First-principles data

AlN(10-10) surface with every topmost Al capped by one NH2 and every topmost N by one H, Br atom (no bond to the surface; accepting 4 H bonds from N) of reacted HBr (split into Br (with no bond to the surface) and H (on N)), adsorption density 1.08 nm⁻² by r2SCAN+rVV10 (remark: other products may be lower) → shortest H···acceptor distance among hydrogen bonds accepted from N 2.21 angstrom, z coordinate relative to the highest non-hydrogen atom of the slab without adsorbate 1.4 angstrom